- FeCo2 (I4/mmm): r²SCAN magnetization μ_0M (r2SCAN) 2.26 T
- GaIr<sub>4</sub>FeMn<sub>6</sub> (I-4m2, No. 119): r²SCAN magnetization μ_0M (r2SCAN) 0.27 T, magnetic anisotropy field μ₀H_K calculated self-consistently with r²SCAN 44.6 T, (BH)max upper limit (r2SCAN, self-consistent) 14 kJ/m³, hardness parameter κ from self-consistent r2SCAN calculations 9.12